PBE predicts that Ir1 Os1 Ta1 Zn1 in F$\bar{4}$3m, no. 216 has a crystal density of 17.26 g/cc, a cohesion energy of 6.61 eV atom⁻¹ and a D(E$_F$) of 0.07 per eV per atom.

r²SCAN+rVV10 gives Ba2 S4 Zr1 in I4/mmm, no. 139 a crystal density of 4.23 g/cc and a cohesion energy of 5.50 eV atom⁻¹.

PBE predicts that Ho1 S2 Zr1 in P6$_3$/mmc, no. 194 has a crystal density of 6.86 g/cc, an energy above the convex hull of competing phases of 107 meV per atom and a D(E$_F$) of 0.52 per eV per atom.

r2SCAN gives Ga1 Li1 O5 Te1 in P$\bar{1}$, no. 2 a crystal density of 5.07 g/cc, an energy above the convex hull of competing phases of 72 meV per atom and a cohesion energy of 4.22 eV atom⁻¹.

r2SCAN predicts that B2 Cl9 Li3 in P$\bar{1}$, no. 2 has a crystal density of 1.84 g/cc, an energy above the convex hull of competing phases of 26 meV per atom and a cohesion energy of 3.56 eV atom⁻¹.

r2SCAN gives GdMg2P2 in P-3m1 a crystal density of 4.28 g/cc, an energy above the convex hull of competing phases of 49 meV per atom, a cohesion energy of 3.92 eV atom⁻¹ and a D(E$_F$) of 0.30 per eV per atom.

PBE predicts that Cs3CrMoF9 in R3m has a crystal density of 4.17 g/cc, an energy above the convex hull of competing phases of 35 meV per atom and a cohesion energy of 4.31 eV atom⁻¹.

r2SCAN gives GdScSb in P4/nmm a crystal density of 6.83 g/cc, an energy above the convex hull of competing phases of -42 meV per atom, a cohesion energy of 4.52 eV atom⁻¹ and a D(E$_F$) of 0.51 per eV per atom.

PBEsol predicts that As1 Ge1 Pa2 Te2 in P4$_2$/mmc, no. 131 has a crystal density of 9.94 g/cc and a D(E$_F$) of 0.97 per eV per atom.

PBE gives Eu1 Mg1 in Cmcm, no. 63 a crystal density of 4.54 g/cc, an energy above the convex hull of competing phases of 55 meV per atom, a cohesion energy of 1.78 eV atom⁻¹ and a D(E$_F$) of 0.88 per eV per atom.

r²SCAN+rVV10 gives Y8C4I5 in P2/m a crystal density of 5.34 g/cc, an energy above the convex hull of competing phases of 65 meV per atom, a cohesion energy of 5.26 eV atom⁻¹ and a D(E$_F$) of 0.35 per eV per atom.

r2SCAN gives As8 Fe9 Mg3 Mn4 in P4mm, no. 99 a crystal density of 6.37 g/cc, an energy above the convex hull of competing phases of 41 meV per atom, a cohesion energy of 3.75 eV atom⁻¹ and a D(E$_F$) of 0.29 per eV per atom.